DFT results

Ir3Pt in P4/mmm, #123, Ni_Pt, substituted fraction x = 1/8
functional: DFT (PBEsol)
density of states within about 0.4 eV of the Fermi level: 1.065 states/eV per atom

Ba2Pt2Au2BiAsSb2 in Pm
functional: MS0
density of states within about 0.4 eV of the Fermi level: 0.329 states/eV per atom
energy of mixing from BaPtAuBiSb and BaPtAuAsSb in the P21/m structure: 8.524 meV/atom

RbKSe5 in Cm, #8, neutral V_Rb, 28 atoms/cell
functional: HSE06 hybrid DFT
remark: doubtful: a missing or small moment may come from starting with too little spin, or none
theoretical gap between filled and empty levels: 0.000 eV

La2AuCu(100) slab in Pmn21, #31, 9.3 Å thick film
functional: r2SCAN+rVV10
surface energy: 1.15 J/m2

chalcopyrite CdSiAs2 in I-42d
functional: HSE06 hybrid DFT
volume: 23.9 Å³/atom

Co8In in I4/mmm, #139
functional: DFT (PBEsol)
lowest optical phonon at the zone centre (negative if imaginary): 112.9 cm⁻¹

Mg3Au2Ag2 in R-3m
functional: MACE-MPA-0 (machine-learned potential)
energy of formation: -0.40 eV/atom

WMo2S3Se3 in P3m1, #156
functional: r2SCAN+D3(BJ)
lattice constant a: 3.233 Å
lattice constant c: 19.03 Å

Pd7BiTe2(100) slab in I4/mmm, #139, 6.5 Å thick film
functional: HSE06 hybrid DFT
theoretical band gap: 0.00 eV

Mg2Au9 in P-1, #2
functional: LDA (VWN)
density of states within about 0.4 eV of the Fermi level: 0.279 states/eV per atom

AuBi, (10-10) film, about 12 Å thick, with Pb for the outermost Bi
functional: HISS
density of states within about 0.2 eV of the Fermi level: 0.273 states/eV per atom

silicon(311) slab, 16.4 Å film with H-terminated surfaces
functional: N12
ionization energy: 4.56 eV

MoAl5 in P6322, Sn substituting for Al (site 2 of 3), 1 in 30
functional: PET-OMat-S (machine-learned potential)
substitution energy: 1.19 eV

Cs2PdTe2(100) slab in Immm, #71, 6.1 Å thick film
functional: r2SCAN+rVV10
work function: 2.79 eV

MnAu8Cu2, (110)-oriented slab, ~8 Å thick, indexed on the ordered crystal's axes, outermost Au replaced by Hg
functional: DFT (PBEsol)
work function: 4.69 eV

BaAuGa(001) slab in P213, #198, 10.4 Å thick film
functional: r2SCAN+SOC
work function: 2.77 eV